Q: What does r2SCAN+rVV10 give for Pb₇SeBr₁₂ in R3̄?
A: The first-neighbor distance r(Pb–Br) is 3.00 angstrom and the first-neighbor distance r(Pb–Se) is 3.09 angstrom.